Simulation summary

CaY (#166) by r2SCAN meta-GGA -> bulk resistivity times mean free path along the axis where the product is largest 34.9 ×10⁻¹⁶ Ω m², transport spin polarisation -20 %
Sc6CuAg5 (#71) by r2SCAN meta-GGA -> bulk resistivity times mean free path along the axis where the product is largest 11.9 ×10⁻¹⁶ Ω m²
CaLa3Rh4O12 (Pm) by r2SCAN meta-GGA -> bulk resistivity times mean free path along the axis where the product is largest 105 ×10⁻¹⁶ Ω m², transport spin polarisation -94 %
RbGdCuTe3 (Cmcm) by r2SCAN+rVV10 -> bulk resistivity times mean free path along the axis where the product is largest 136 ×10⁻¹⁶ Ω m², transport spin polarisation 21 %
Mg5In2Ga (#139) by r2SCAN meta-GGA -> bulk resistivity times mean free path along the axis where the product is largest 12.4 ×10⁻¹⁶ Ω m²
Ba8RhN2 (#12) by r2SCAN+rVV10 -> bulk resistivity times mean free path along the axis where the product is largest 144 ×10⁻¹⁶ Ω m², transport spin polarisation -12 %
Pd5Pt2Cu (I4/mmm) by r2SCAN meta-GGA -> bulk resistivity times mean free path along the axis where the product is largest 9.92 ×10⁻¹⁶ Ω m²
Ti6IrSe2 (P-62m) by r2SCAN meta-GGA -> bulk resistivity times mean free path along the axis where the product is largest 38.3 ×10⁻¹⁶ Ω m²
MgAu8 (#139) by r2SCAN meta-GGA -> bulk resistivity times mean free path along the axis where the product is largest 10.8 ×10⁻¹⁶ Ω m²
Ba2AgIn2 (#12) by r2SCAN meta-GGA -> bulk resistivity times mean free path along the axis where the product is largest 53.1 ×10⁻¹⁶ Ω m²
La3YSb2 (#72) by r2SCAN+rVV10 -> bulk resistivity times mean free path along the axis where the product is largest 108 ×10⁻¹⁶ Ω m², transport spin polarisation 23 %
ZrTiSbP (#187) by r2SCAN meta-GGA -> bulk resistivity times mean free path along the axis where the product is largest 52.8 ×10⁻¹⁶ Ω m²